Calculated properties

Formula  Method  Remark  Result
Al(CH3)2Cp adsorbed on Al-terminated D023-ZrAl3(110)  rev-vdW-DF2  some starts fell apart, so it may be short-lived  shortest Al-Al bond length at the adsorbate/surface interface 2.60 Å; smallest bond length between Al of the adsorbate and Zr of the surface 2.90 Å; smallest bond length between C of the adsorbate and Al of the surface 2.24 Å; longest Al–C bond in the adsorbed species 2.21 Å; max. C-C bond length (adsorbate) 1.45 Å
Al(CH3CH(CH2)CH3)F2 adsorbed on Al-terminated Ni2Al3(10-11)  rev-vdW-DF2  -  shortest Al-Al bond length at the adsorbate/surface interface 2.54 Å; smallest bond length between F of the adsorbate and Al of the surface 1.87 Å; d(Al–C) in the adsorbate 1.97 Å; max. C-C bond length (adsorbate) 1.54 Å; d(Al–F) in the adsorbate 1.88 Å
AlClI(ads) on NiAl(100) with Al termination  rev-vdW-DF2  some starts fell apart, so it may be short-lived  shortest Al-Al bond length at the adsorbate/surface interface 2.58 Å; smallest bond length between I of the adsorbate and Al of the surface 2.71 Å; d(Al–Cl) in the adsorbate 2.13 Å; d(Al–I) in the adsorbate 2.84 Å